Compound  Symmetry  Theory  Width of the hyperbolic range of photon energy [eV]  Chroma C*  Lightness L*  Redness a*  Yellowness b*  Least plasma energy over polarisations [eV]
GaPdY  Pnma, #62  r2SCAN  0.00  12  77  5  12  3.07
BaZn₅  P6/mmm, #191  r2SCAN  0.00  4  85  -1  -4  5.02
Al₂CoZr₆  P6̄2m, #189  r2SCAN  0.00  3  78  3  0.00  2.20
LiPtSn  F4̄3m, #216  r2SCAN  0.00  15  90  -2  15  7.12